- Zn3Ga2Se6 (R3, no. 146): PET-MAD-S 1.6 (machine-learned potential) minimum optical phonon frequency ω_min at the Γ point (imaginary modes negative) 55.39 cm^-1